Computed values

reactant complex of the gas-phase addition Ta((CH3)3CN)(N(CH3)2)3 + NH3 → Ta((CH3)3CNH)(N(CH3)2)3(NH2), multiplicity: singlet by r²SCAN-D4//ωB97X-D3(BJ) (remark: not checked against measurements) → H_rel (298 K, separated reactants as zero) -29.0 kJ mol⁻¹
pre-reaction complex for the gas-phase abstraction reaction NbCl5 + CH3 → NbCl4 + CH3Cl, total electron spin 1/2 by PW6B95-D3(BJ)//ωB97X-D3(BJ) (remark: not checked against measurements) → H_rel (298 K, separated reactants as zero) -25.0 kJ mol⁻¹
reactant complex of the gas-phase reaction Ru(cyclo[CHCHCHCHN])(EtCp) + Si(OH)(NH2)3 → Ru(cyclo[CHCHCHCHN])(OSi(NH2)3) + EtCpH, singlet; second reactant: a molecular model of a silanol on nitride; surface modeled: silicon nitride; EtCpH: 1-ethylcyclopentadiene by r²SCAN-D4//ωB97X-D3(BJ) (remark: not checked against measurements) → H_rel (298 K, separated reactants as zero) -40.2 kJ mol⁻¹
intermediate of the gas-phase oxidative addition Ru(acac)2(CO) + H2 → RuH2(acac)2(CO), singlet, with both the old and the new bonds; acac: acetylacetonate by r²SCAN-D4//ωB97X-D3(BJ) (remark: not checked against measurements) → H_rel (298 K, separated reactants as zero) -58.0 kJ mol⁻¹
product complex of the gas-phase protolysis Ru(EtCp)(dmpd) + N2H4 → Ru(NH2NH)(EtCp) + Hdmpd, singlet; Hdmpd: 2,4-dimethyl-1,3-pentadiene, dmpd: 2,4-dimethylpentadienyl by r²SCAN-D4//ωB97X-D3(BJ) (remark: not checked against measurements) → H_rel (298 K, separated reactants as zero) 29.1 kJ mol⁻¹
reactant complex of the gas-phase reaction Si(CH3)3(NHSi(CH3)3) + Si(NH2)4 → Si(CH3)3(NH2) + Si(CH3)3(NHSi(NH2)3), singlet; second reactant: a molecular model of an amino group; surface modeled: silicon nitride by ωB97M-V//ωB97X-D3(BJ) (remark: not checked against measurements) → H_rel (298 K, separated reactants as zero) -26.8 kJ mol⁻¹
reactant adduct of the vapor-phase abstraction step Zn(CH3)2 + H → Zn(CH2)(CH3) + H2, total electron spin 1/2 by PW6B95-D3(BJ)//ωB97X-D3(BJ) (remark: not checked against measurements) → H_rel (298 K, separated reactants as zero) -33.2 kJ mol⁻¹
reactant complex of the gas-phase protolysis Rh(Me-amd)(CO)2 + HCOOH → Rh(HCOO)(CO)2 + HMe-amd, singlet; HMe-amd: N,N'-dimethylacetamidine, Me-amd: N,N'-dimethylacetamidinate by ωB97M-V//ωB97X-D3(BJ) (remark: not checked against measurements) → H_rel (298 K, separated reactants as zero) -47.4 kJ mol⁻¹
the product complex of the gas-phase ligand exchange InF3 + Al(CH3)2Cl → InClF2 + Al(CH3)2F, singlet by PW6B95-D3(BJ)//ωB97X-D3(BJ) (remark: not checked against measurements) → H_rel (298 K, separated reactants as zero) -272.0 kJ mol⁻¹
intermediate complex on the reactant side of the transition state for the gas-phase insertion MoO2Br2 + SiF2 → MoO2(SiBrF2)Br, multiplicity: singlet by PBE0-D3(BJ)//ωB97X-D3(BJ) (remark: not checked against measurements) → H_rel (298 K, separated reactants as zero) -28.3 kJ mol⁻¹
gas-phase adduct of AlCl3 with H2O2 preceding protonolysis to Al(OOH)Cl2 and HCl, multiplicity: singlet by PW6B95-D3(BJ)//ωB97X-D3(BJ) (remark: not checked against measurements) → H_rel (298 K, separated reactants as zero) -100.6 kJ mol⁻¹
post-reaction complex of the ligand exchange AlF3 + SiCl4 → AlClF2 + SiCl3F in the gas phase, multiplicity: singlet by ωB97M-V//ωB97X-D3(BJ) (remark: not checked against measurements) → H_rel (298 K, separated reactants as zero) -80.9 kJ mol⁻¹
reactant complex of the gas-phase protolysis Pt(acac)2 + HCOOH → Pt(HCOO)(acac) + Hacac, singlet; Hacac: acetylacetone (enol), acac: acetylacetonate by r²SCAN-D4//ωB97X-D3(BJ) (remark: not checked against measurements) → H_rel (298 K, separated reactants as zero) -37.9 kJ mol⁻¹
reactant complex of the gas-phase reaction Ru(tmm)(CO)2 + HOSiH2OSiH2OH → RuH(OSiH2OSiH2OH)(tmm)(CO)2, singlet; second reactant: a molecular model of a pair of neighbouring silanols; surface modeled: silica; tmm: trimethylenemethane by r²SCAN-D4//ωB97X-D3(BJ) (remark: not checked against measurements) → H_rel (298 K, separated reactants as zero) -124.9 kJ mol⁻¹
the reactant complex of the gas-phase oxidative addition Co(CO)2(NO) + NH3 → CoH(NH2)(CO)2(NO), singlet by ωB97M-V//ωB97X-D3(BJ) (remark: not checked against measurements; spin-contaminated) → H_rel (298 K, separated reactants as zero) -88.5 kJ mol⁻¹
MoOCl4···Si(OH)(OSiH3)3 precursor complex for gas-phase conversion to MoO(OSi(OSiH3)3)Cl3 and HCl, singlet; second reactant: a molecular model of a lone silanol; surface modeled: silica by PBE0-D3(BJ)//ωB97X-D3(BJ) (remark: not checked against measurements) → H_rel (298 K, separated reactants as zero) -66.5 kJ mol⁻¹